Computed values

ordered AgTa₀.₅Nb₀.₅O₃ (space group No. 146)
functional: SevenNet-0 (machine-learned potential)
remark: without LO-TO splitting
highest-frequency Γ mode without LO–TO splitting: 889 cm⁻¹

Co₆MnO₈ (space group No. 225)
functional: PET-OMat-S (machine-learned potential)
remark: not the ground state; without LO-TO splitting
highest-frequency Γ mode without LO–TO splitting: 528 cm⁻¹